{"compound": "LaBi₃", "space_group": "I4/mmm", "method": "r²SCAN+rVV10", "remark": "metallic, and in good metals electrons carry most of the heat", "Pugh's ratio B/G": 4.97, "longitudinal acoustic velocity [km/s]": 2.66, "vt [km/s]": 1.06, "average sound speed v_avg [km/s]": 1.20, "θ_Debye [K]": 114, "minimum lattice thermal conductivity κ_min [W/(m·K)]": 0.27}
{"compound": "Ca₂RhIr₃Si₄", "space_group": "P4̄m2", "method": "r²SCAN", "remark": "metallic, and in good metals electrons carry most of the heat", "Pugh's ratio B/G": 3.15, "longitudinal acoustic velocity [km/s]": 5.13, "vt [km/s]": 2.42, "average sound speed v_avg [km/s]": 2.72, "θ_Debye [K]": 317, "minimum lattice thermal conductivity κ_min [W/(m·K)]": 0.85}
{"compound": "KSrAsO₄·8H₂O", "space_group": "I4₁md", "method": "r²SCAN", "Pugh's ratio B/G": 2.75, "longitudinal acoustic velocity [km/s]": 5.17, "vt [km/s]": 2.56, "average sound speed v_avg [km/s]": 2.87, "θ_Debye [K]": 403, "minimum lattice thermal conductivity κ_min [W/(m·K)]": 1.3}
{"compound": "Mg₃AgBi", "space_group": "P2₁/m", "method": "r²SCAN", "remark": "metallic, and in good metals electrons carry most of the heat", "Pugh's ratio B/G": 2.63, "longitudinal acoustic velocity [km/s]": 3.50, "vt [km/s]": 1.76, "average sound speed v_avg [km/s]": 1.97, "θ_Debye [K]": 205, "minimum lattice thermal conductivity κ_min [W/(m·K)]": 0.48}
{"compound": "ZrWAl", "space_group": "Imma", "method": "r²SCAN", "remark": "metallic, and in good metals electrons carry most of the heat", "Pugh's ratio B/G": 1.90, "longitudinal acoustic velocity [km/s]": 5.52, "vt [km/s]": 3.07, "average sound speed v_avg [km/s]": 3.42, "θ_Debye [K]": 389, "minimum lattice thermal conductivity κ_min [W/(m·K)]": 0.95}
{"compound": "La₃Ag₄Si₄", "space_group": "Immm", "method": "r²SCAN", "remark": "metallic, and in good metals electrons carry most of the heat", "Pugh's ratio B/G": 1.86, "longitudinal acoustic velocity [km/s]": 4.76, "vt [km/s]": 2.66, "average sound speed v_avg [km/s]": 2.96, "θ_Debye [K]": 315, "minimum lattice thermal conductivity κ_min [W/(m·K)]": 0.71}
{"compound": "Y₂IrPdGa₄", "space_group": "Amm2", "method": "r²SCAN", "remark": "metallic, and in good metals electrons carry most of the heat", "Pugh's ratio B/G": 2.25, "longitudinal acoustic velocity [km/s]": 4.53, "vt [km/s]": 2.39, "average sound speed v_avg [km/s]": 2.67, "θ_Debye [K]": 303, "minimum lattice thermal conductivity κ_min [W/(m·K)]": 0.75}
{"compound": "TiV₂Mn", "space_group": "Immm", "method": "r²SCAN", "remark": "metallic, and in good metals electrons carry most of the heat", "Pugh's ratio B/G": 3.98, "longitudinal acoustic velocity [km/s]": 6.28, "vt [km/s]": 2.73, "average sound speed v_avg [km/s]": 3.08, "θ_Debye [K]": 388, "minimum lattice thermal conductivity κ_min [W/(m·K)]": 1.2}